Computed values

When the reaction W(CO)6 → W(CO)5* + CO (neutral ligand's displacement) on α-cristobalite SiO2(101) surface with a single-silanol density of 4.9 nm⁻² (surface supercell of 1.63 nm²) is calculated with transition-state theory on rev-vdW-DF2//r2SCAN+rVV10 (remark: not checked against measurements), the log₁₀ of the first-order rate constant for reaction from the adsorbed state, in s⁻¹, at 300 °C is -0.1 and the log₁₀ of the first-order rate constant for reaction from the adsorbed state, in s⁻¹, at 400 °C is 1.9. We ran transition-state theory on rev-vdW-DF2//r2SCAN+rVV10 on the reaction Co(C5H5)(CO)* → Co(C5H5)* + CO* (further dissociation; following CoCp(CO)2 → Co(C5H5)(CO)* + CO*; the grafted Co is bonded to three Mo of the surface) on unpassivated Mo(110) surface (surface supercell of 1.12 nm²) (remark: not checked against measurements; its electronic state is in doubt) and found that its log10 of k in 1/s for the activated step at a temperature of 100 °C is 9.3, its log10 of k in 1/s for the activated step at a temperature of 200 °C is 10.1, its log10 of k in 1/s for the activated step at a temperature of 300 °C is 10.7 and its log10 of k in 1/s for the activated step at a temperature of 400 °C is 11.1. We ran transition-state theory on HSE06-D3(BJ)//r2SCAN+rVV10 with a ωB97M-V cluster correction on the reaction Cl* + H* → HCl(g) (recombinative desorption) at neighbouring atoms of two dimers in one row (Si-Cl and Si-H) on otherwise H-covered Si(001)-2×1, calculated in a cell of four dimers (surface supercell of 1.18 nm²) (remark: r2SCAN+rVV10 missed its lab check on barriers; a lower path may exist; the saddle may be that of another motion) and found that its log10 of k in 1/s for the activated step at a temperature of 400 °C is -9.2, its log10 of k in 1/s for the activated step at a temperature of 600 °C is -3.7, its log10 of k in 1/s for the activated step at a temperature of 800 °C is -0.3 and its log10 of k in 1/s for the activated step at a temperature of 1000 °C is 2.1. We ran transition-state theory on r2SCAN+rVV10 on the reaction H* + H* → H2(g) (recombinative desorption) at an adatom and the nearest rest atom (Ge-H and Ge-H) on otherwise clean Si(111)-(2×2) with adatoms (surface supercell of 1.54 nm²) (remark: this method missed its lab check on barriers; its electronic state is in doubt) and found that its log10 of k in 1/s for the activated step at a temperature of 400 °C is 0.6, its log10 of k in 1/s for the activated step at a temperature of 600 °C is 3.6, its log10 of k in 1/s for the activated step at a temperature of 800 °C is 5.5 and its log10 of k in 1/s for the activated step at a temperature of 1000 °C is 6.8. We ran transition-state theory on RPBE//r2SCAN+rVV10 on the reaction N-Hf(NMe2)3* + NH3 + NH3 → N-Hf(NH2)(NMe2)2* + HNMe2 + NH3 (co-reactant's ligand exchange; following N-H* + Hf(NMe2)4 → N-Hf(NMe2)3* + HNMe2; the grafted Hf is bonded to one NH and one NH2 of the surface) on β-phase Si3N4(0001) with surface group densities of 6.0 nm⁻² (NH2) and 6.0 nm⁻² (NH) (surface supercell of 1.50 nm²) (remark: r2SCAN+rVV10 missed its lab check on barriers; the products lie above the transition state) and found that its log₁₀ of the first-order rate constant for reaction from the adsorbed state, in s⁻¹, at 100 °C is -1.9, its log₁₀ of the first-order rate constant for reaction from the adsorbed state, in s⁻¹, at 200 °C is 0.9 and its log₁₀ of the first-order rate constant for reaction from the adsorbed state, in s⁻¹, at 300 °C is 2.8. When the reaction Zn (adatom) + Ga (top layer) → Zn (top layer) + Ga (adatom) (an adatom's exchange into the top layer) on clean GaN(11-20) (1.14 nm² cell) is calculated with transition-state theory on ωB97M-V//r2SCAN+rVV10 (remark: not checked against measurements), the log10 of k in 1/s for the activated step at a temperature of 700 °C is 3.3, the log10 of k in 1/s for the activated step at a temperature of 900 °C is 5.0 and the log10 of k in 1/s for the activated step at a temperature of 1100 °C is 6.2. We ran transition-state theory on RPBE//r2SCAN+rVV10 on the reaction O-H* + O-SiCl3* → (O)2SiCl2* + HCl (later ligand exchange; following O-H* + SiCl4 → O-SiCl3* + HCl; the grafted Si is bonded to one O of the surface) on a-InGaZnO4 with 6.9 OH/nm² (surface supercell of 1.16 nm²) (remark: r2SCAN+rVV10 missed its lab check on barriers; may be largely strain; one patch of a glass that a learned potential made) and found that its log10 of k in 1/s for the activated step at a temperature of 100 °C is -1.3, its log10 of k in 1/s for the activated step at a temperature of 200 °C is 1.3, its log10 of k in 1/s for the activated step at a temperature of 300 °C is 2.9 and its log10 of k in 1/s for the activated step at a temperature of 400 °C is 4.1.